Calculated properties

At the r2SCANh level, tetragonal ZnAc2O4 (zinc actinium oxide) in I4/mmm, no. 139 ((001) biaxial strain, ε∥ = +1%, ε⊥ = 0) shows a calculated bandgap of 2.3 eV.